Calculated properties

CuTiSb (I4/mmm), neutral vacant Cu site, 30-atom cell, chemical potentials of the pure elements by HSE06 (remark: doubtful: it includes the strain energy of another functional's geometry) -> defect formation energy 0.44 eV
BiPt₂Y₂ (P4/mbm), neutral Pt antisite on the Y site, 30-atom cell, chemical potentials of the pure elements by SOGGA (remark: doubtful: it includes the strain energy of another functional's geometry) -> defect formation energy 3.16 eV
SnZrSr₂O₆ (C2/m), neutral Zr antisite on the Sr site, 30-atom cell, chemical potentials of the pure elements by PBEsol -> defect formation energy 1.92 eV
MnGeCl₄ (C2/m), neutral H interstitial, 36-atom cell, chemical potentials of the pure elements by LDA (remark: doubtful: it includes the strain energy of another functional's geometry) -> defect formation energy 0.95 eV
Cu₂SrBaS₂F₂ (P4mm), neutral vacant F site, 32-atom cell, chemical potentials of the pure elements by PBEsol -> defect formation energy 6.19 eV
AlRu₂Ta₃ (P4/mmm), neutral vacant Al site, 24-atom cell, chemical potentials of the pure elements by r2SCAN -> defect formation energy 2.97 eV
SnIr₄Sr₂Sb₃ (P4̄m2), neutral vacant Sb site (4-fold site), 30-atom cell, chemical potentials of the pure elements by r2SCAN -> defect formation energy 2.75 eV
InCu₂Pt₉ (P4/mmm), neutral vacant Pt site (site 3 of 4), 24-atom cell, chemical potentials of the pure elements by PBEsol -> defect formation energy 1.73 eV
ZnSnGe₂O₆ (R3), neutral vacant O site (2-fold site), 40-atom cell, chemical potentials of the pure elements by HSE06 (remark: doubtful: it includes the strain energy of another functional's geometry) -> defect formation energy 1.73 eV
InNi₄Ca₂Si₃ (P4̄m2), neutral Si antisite on the Ni site (site 3 of 3), 30-atom cell, chemical potentials of the pure elements by r2SCAN -> defect formation energy 0.56 eV
Y2NiAl4Si2 (I4/mmm), neutral Y vacancy, 36-atom cell, from the pure elements by r2SCAN -> defect formation energy 2.96 eV
TiAg3Zn12 (P4/mmm), neutral Ag vacancy (site 2 of 2), 32-atom cell, from the pure elements by MACE-MPA-0 (machine-learned potential) -> defect formation energy 0.55 eV
Sn₃InAg₁₂ (P4/mmm), neutral vacant Sn site (site 1 of 2), 32-atom cell, chemical potentials of the pure elements by MACE-MPA-0 (machine-learned potential) -> defect formation energy 0.77 eV
Zn₆MgS₇ (R3m), neutral vacant Zn site (site 3 of 6), 42-atom cell, chemical potentials of the pure elements by r2SCAN+rVV10 (remark: doubtful: it includes the strain energy of another functional's geometry) -> defect formation energy 4.73 eV
Zn₉Cu₃Mg (P1̄), neutral vacant Cu site (next to 10 Zn), 26-atom cell, chemical potentials of the pure elements by GAM (remark: doubtful: it includes the strain energy of another functional's geometry) -> defect formation energy 0.76 eV
HfZrCSb (P-3m1), neutral C interstitial, 32-atom cell, from the pure elements by HSE06 (remark: doubtful: it includes the strain energy of another functional's geometry) -> defect formation energy 2.11 eV
Pb4S3Se (Cmmm), neutral Pb vacancy (site 2 of 4), 32-atom cell, from the pure elements by PBEsol -> defect formation energy 2.35 eV
InAu₄ (C2/m), neutral Au antisite on the In site, in the gold-rich limit, using a cell of 30 atoms by PET-OMat-S (machine-learned potential) -> defect formation energy -0.03 eV
Zr8NO3 (C2/m), neutral Zr vacancy (site 2 of 3), 36-atom cell, from the pure elements by r2SCAN -> defect formation energy 3.04 eV
ZnCd₄S₄Te (Imm2), neutral vacant S site (site 4 of 4), 30-atom cell, chemical potentials of the pure elements by LDA (remark: doubtful: it includes the strain energy of another functional's geometry) -> defect formation energy 4.08 eV
Ti2ZnO (P21/m), neutral N interstitial, 32-atom cell, from the pure elements by SOGGA (remark: doubtful: it includes the strain energy of another functional's geometry) -> defect formation energy -1.94 eV
ordered Ge₀.₈₇₅Si₀.₁₂₅ (Pm), neutral vacant Ge site (site 4 of 14), in the silicon-rich limit, using a cell of 32 atoms by r2SCAN-L (remark: doubtful: it includes the strain energy of another functional's geometry) -> defect formation energy 2.24 eV
Ba4SeTe3 (Cmmm), neutral Te vacancy (site 2 of 2), 32-atom cell, from the pure elements by LDA (remark: doubtful: it includes the strain energy of another functional's geometry) -> defect formation energy 4.03 eV
Mo₅W₇ (Cmmm), neutral vacant W site (site 1 of 3), in the molybdenum-rich limit, using a cell of 24 atoms by HSE06 (remark: doubtful: it includes the strain energy of another functional's geometry) -> defect formation energy 4.18 eV
PdBaP (P2₁3), neutral interstitial P, 24-atom cell, chemical potentials of the pure elements by r2SCAN+SOC (remark: doubtful: it includes the strain energy of another functional's geometry) -> defect formation energy 1.43 eV
Al₅Rh₂Hf (I4/mmm), neutral interstitial Al, 40-atom cell, chemical potentials of the pure elements by r2SCAN -> defect formation energy 1.46 eV
PbAuNaSe₂ (P1̄), neutral interstitial Au, 30-atom cell, chemical potentials of the pure elements by PBEsol -> defect formation energy 1.36 eV
Al₃AuY₃Si₂ (P31m), neutral vacant Al site, 54-atom cell, chemical potentials of the pure elements by MACE-MPA-0 (machine-learned potential) -> defect formation energy 1.05 eV
ordered YTe₀.₅Se₀.₅ (R3m), neutral vacant Y site (site 2 of 2), 28-atom cell, chemical potentials of the pure elements by HSE06 (remark: doubtful: it includes the strain energy of another functional's geometry) -> defect formation energy 1.66 eV
WMn2 (Fd-3m), neutral W-on-Mn antisite, 24-atom cell, W-rich by OFR2 (remark: doubtful: it includes the strain energy of another functional's geometry) -> defect formation energy 1.05 eV
Al₃In₃P₅Sb (Cm), neutral vacant P site (site 4 of 5), 36-atom cell, chemical potentials of the pure elements by LDA (remark: doubtful: it includes the strain energy of another functional's geometry) -> defect formation energy 3.02 eV
GaAu₂Ti (P4/mmm), neutral vacant Ga site, 32-atom cell, chemical potentials of the pure elements by PBEsol -> defect formation energy 0.28 eV